BEEF-vdW run on Sc6SbAs3S2 (P-1) finished: electronic density of states near the Fermi level (within about 0.4 eV) = 0.357 states/eV per atom
GGA-PBEsol run on KAu3Sn3 (Pmmn) finished: formation enthalpy = -0.3 eV per atom